We ran GGA-PBEsol on the (100) surface plane of lanthanum copper phosphide LaCu$_{2}$P$_{2}$ in P4/nmm (4.2 Å film) and found that its work function is 4.03 eV.

When a sheet of ScSe2 in P-1 (2 layers) is calculated with r2SCAN meta-GGA, the electron affinity is 4.63 eV.

When neutral antisite Al on the Ru sublattice (next to 8 Al, 3 Ni and 3 Ru) in intermetallic Ru$_{2}$CoNi$_{3}$Al$_{6}$ in P3m1 (48-atom cell, from the pure elements) is calculated with HSE06 hybrid DFT (remark: doubtful: it includes the strain energy of another functional's geometry), the formation energy is 1.19 eV.

We ran MS-B86bl on the (001) surface plane of iron cobalt germanide FeCo$_{3}$Ge in Cmcm (4.0 Å film) and found that its density of states within about 0.2 eV of the Fermi level is 0.773 states/eV per atom and its largest spin moment on one atom is 3.026 μB.

When C substituting for P (site 4 of 8) in tantalum niobium phosphide Ta$_{3}$Nb$_{5}$P$_{8}$ in Cm (1 in 16) is calculated with MACE-MPA-0 (machine-learned potential), the substitution energy is 2.30 eV.

When the (100) surface plane of intermetallic AgAl in P4/mmm (10.0 Å film) is calculated with r2SCAN+SOC, the calculated band gap is 0.00 eV.

We ran PBEsol+D3 on the (100) surface plane of cadmium mercury telluride Cd$_{3}$Hg$_{2}$Te$_{5}$ in Imm2 (4.6 Å film) and found that its calculated band gap is 1.95 eV.

When a (110) slab of intermetallic TaNiGa (about 12 Å thick, with Sn for the outermost Ga) is calculated with HISS+SOC, the calculated band gap is 0.00 eV.

When CaCu3Si4O12 in Im-3 is calculated with HSE06 hybrid DFT, the density is 5.344 g/cm³, the mean distance to the nearest neighbour is 1.857 Å, the lattice constant a is 6.928 Å and the mean distance from Si to its 6 nearest neighbours is 1.800 Å.

We ran HSE06 hybrid DFT on Se substituting for Br in Rb2PtBr2I4 in I4/mmm (1 in 8) (remark: doubtful: it includes the strain energy of another functional's geometry) and found that its substitution energy is 1.63 eV.

We ran HISS on the (001) surface plane of BaAg$_{2}$GeS$_{4}$ in I222 (11.9 Å film) and found that its calculated smallest direct gap is 2.805 eV.

When intermetallic FeRh$_{2}$Al$_{3}$ in P4/mmm is calculated with GGA-PBEsol, the density of states within about 0.2 eV of the Fermi level is 0.562 states/eV per atom, the shear modulus (Hill average) is 122.8 GPa, the Young's modulus (Hill average) is 307.5 GPa, the elastic constant C11 is 354.9 GPa, the elastic constant C12 is 131.0 GPa and the elastic constant C13 is 133.4 GPa.